{"compound": "gamma-Ca2SiO4", "system": "Cl_O, site 8d at 0.16 0.56 0.3, in the growth that favours it most", "method": "r2SCAN with HSE06 band edges", "formation energy with Fermi level in mid gap [eV]": 0.87}